When Y2Pd (Fd-3m, cubic) (non-spin-polarized) is calculated with r²SCAN, the theoretical energy band gap is 0.00 eV.
When the Sr3Al2Ge3O12(110) surface (Ia-3d, cubic) is calculated with r²SCAN, the valence band maximum below the vacuum level is 5.55 eV.
We ran r²SCAN+rVV10 on CrC16S7F48 (P1, triclinic) and found that its density is 2.45 g/cm^3, its formation energy with respect to competing phases is 568 meV/atom and its cohesive energy per atom is 3.85 eV/atom.
When Mn15Ni47BeB (Imm2, orthorhombic) is calculated with PBEsol, the average volume per atom is 10.6 Å³/atom.
We ran r²SCAN+rVV10 on the Mg22SnTe24(001) surface (P-42m, tetragonal) and found that its γ_surf is 0.46 J/m2.
We ran r²SCAN on Pd4Hg5Sb (Cmmm, orthorhombic) and found that its ΔHf is -0.14 eV/atom.
We ran r²SCAN on the (102) surface of TlIn18Sb5S36 (Pm) (remark: perhaps lowered by a distortion) and found that its γ_surf is 0.25 J/m2.
We ran PBEsol on Ti12Ga5C6Te (P-6m2) and found that its net magnetic moment μ is 0.00 Bohr magnetons per atom.
When the (110) surface of Cu5Zn8 (I-43m) is calculated with r²SCAN, the r2SCAN molecular adsorption energy of H2O is -0.40 eV.
We ran r²SCAN on Mn2BiTe (P-6m2, hexagonal) and found that its average volume per atom is 24.6 Å³/atom.
When La6IrGa2 (P-62m, hexagonal) is calculated with PBEsol, the density is 7.74 g/cm^3, the formation energy with respect to competing phases is 26 meV/atom and the DOS(EF) is 0.82 per eV per atom.
When NaSrGeSe (P-42m) is calculated with r²SCAN+rVV10, the density is 3.86 g/cm^3, the formation energy with respect to competing phases is 113 meV/atom and the cohesive energy per atom is 3.64 eV/atom.